Simulation summary

When a SrRhNiSb2(100) slab (space group P4/nmm, no. 129) (6.7 Å film) is calculated with HLE17, the density of electronic states g(E) within roughly 0.2 eV on either side of the Fermi level is 0.627 states/eV per atom.
When the (10-10) surface of Mg3RhPt2 (space group P-3m1) (3.8 Å film) is calculated with r2SCAN meta-GGA (remark: doubtful), the density of electronic states g(E) within roughly 0.2 eV on either side of the Fermi level is 0.747 states/eV per atom.
We ran HSE06+D3(BJ) on a 2D sheet of AgSeO3 (space group P21/m, no. 11) (2 layers) and found that its density of electronic states g(E) within roughly 0.2 eV on either side of the Fermi level is 0.319 states/eV per atom.
We ran r2SCAN meta-GGA on a Mn3Ni(10-10) slab (space group P63/mmc, no. 194) (12.8 Å film) and found that its density of electronic states g(E) within roughly 0.2 eV on either side of the Fermi level is 0.764 states/eV per atom.
When Sc2InN (space group Cmcm, no. 63) is calculated with HSE06 hybrid DFT, the density of electronic states g(E) within roughly 0.2 eV on either side of the Fermi level is 0.534 states/eV per atom.
When a (110) film of CaMgYZn (about 10 Å thick) is calculated with vdW-DF3-opt1 (remark: doubtful), the density of electronic states g(E) within roughly 0.2 eV on either side of the Fermi level is 0.839 states/eV per atom.
When a V3W(110) slab (space group Fm-3m, no. 225) (4.3 Å film) is calculated with LDA+SOC, the density of electronic states g(E) within roughly 0.2 eV on either side of the Fermi level is 1.497 states/eV per atom.
When the (100) surface of Ru3Ir (space group Imm2) (5.4 Å film) is calculated with DFT (PBEsol), the density of electronic states g(E) within roughly 0.2 eV on either side of the Fermi level is 1.439 states/eV per atom.
We ran r2SCAN meta-GGA on the (010) surface of MgPd2 (space group Pnma) (8.2 Å film) and found that its density of electronic states g(E) within roughly 0.2 eV on either side of the Fermi level is 0.280 states/eV per atom.
We ran r2SCAN meta-GGA on Y3As2Bi (space group P-3m1, no. 164) and found that its density of electronic states g(E) within roughly 0.2 eV on either side of the Fermi level is 0.158 states/eV per atom.
We ran HSE06 hybrid DFT on a Pd5Cu2Sb(100) slab (space group I4/mmm, no. 139) (4.0 Å film) (remark: doubtful) and found that its density of electronic states g(E) within roughly 0.2 eV on either side of the Fermi level is 0.497 states/eV per atom.
When a film, in (10-10) orientation, of ZrNiAuAl (about 11 Å thick, with Zn for the outermost Au) is calculated with HSE06 hybrid DFT, the density of electronic states g(E) within roughly 0.2 eV on either side of the Fermi level is 0.361 states/eV per atom.
When the (110) surface of YAgCuIn (space group F-43m) (9.5 Å film) is calculated with HSE06 hybrid DFT, the density of electronic states g(E) within roughly 0.2 eV on either side of the Fermi level is 0.432 states/eV per atom.
When CaPtZn2 (space group R3m) is calculated with r2SCAN meta-GGA, the density of electronic states g(E) within roughly 0.2 eV on either side of the Fermi level is 0.436 states/eV per atom and the mean Fermi speed is 6.773 10⁵ m/s.
When Ca5Ag4Zn (space group P4/mmm, no. 123) is calculated with HSE06 hybrid DFT, the density of electronic states g(E) within roughly 0.2 eV on either side of the Fermi level is 0.626 states/eV per atom.
We ran DFT-LDA on Ir4Rh4Ni (space group I4/mmm, no. 139) and found that its density of electronic states g(E) within roughly 0.2 eV on either side of the Fermi level is 1.258 states/eV per atom.
When a film, in (110) orientation, of TiTaWAl (about 12 Å thick) is calculated with DFT (PBEsol), the density of electronic states g(E) within roughly 0.2 eV on either side of the Fermi level is 0.781 states/eV per atom.
When a film, in (100) orientation, of ScHfSn (about 8 Å thick ({110} on the underlying tetragonal axes), with Ti for the outermost Sc) is calculated with HSE06 hybrid DFT, the density of electronic states g(E) within roughly 0.2 eV on either side of the Fermi level is 0.430 states/eV per atom, the spin polarization near the Fermi level is 37.31 % and the largest on-site spin moment is 1.449 μ_B.
When the (100) surface of MgPt2In (space group I4/mmm) (6.2 Å film) is calculated with r2SCAN meta-GGA, the density of electronic states g(E) within roughly 0.2 eV on either side of the Fermi level is 0.410 states/eV per atom.
We ran r2SCAN+SOC on a Ba8CuGa2(110) slab (space group C2/m, no. 12) (10.8 Å film) and found that its density of electronic states g(E) within roughly 0.2 eV on either side of the Fermi level is 1.176 states/eV per atom.
When TiCo3Al2 (space group P4/mmm, no. 123) is calculated with DFT-LDA, the density of electronic states g(E) within roughly 0.2 eV on either side of the Fermi level is 0.677 states/eV per atom, the spin polarization near the Fermi level is 7.76 % and the largest on-site spin moment is 0.244 μ_B.
We ran r2SCAN meta-GGA on the (001) surface of Ti3Ta2C4 (space group C2/m) (6.5 Å film) and found that its density of electronic states g(E) within roughly 0.2 eV on either side of the Fermi level is 0.668 states/eV per atom.
We ran HSE06 hybrid DFT on a CoPdCuSn(11-20) slab (space group P3m1, no. 156) (3.9 Å film) and found that its density of electronic states g(E) within roughly 0.2 eV on either side of the Fermi level is 0.278 states/eV per atom, its spin polarization near the Fermi level is 5.31 % and its largest on-site spin moment is 2.019 μ_B.
We ran DFT-LDA on the (110) surface of TiRuRhZn (space group F-43m) (10.6 Å film) and found that its density of electronic states g(E) within roughly 0.2 eV on either side of the Fermi level is 0.576 states/eV per atom.